First-principles data

Task: estimate the PBEsol at r²SCAN's lattice result for a pair made of interstitial H and interstitial O in 4H-SiC (polytype 4H, total charge Q = +1, local symmetry Cs).
Answer: H-C bond distance at the defect site 1.109 Å and O-C bond distance at the defect site 1.412 Å

Q: What does RPBE at r²SCAN's lattice give for a pair made of interstitial H and interstitial H in diamond (C) (defect charge 0, point group C3v)?
A: The defect bond length d_H-C (2nd shortest) is 1.027 Å and the length of the shortest H–C bond at the defect center is 1.024 Å.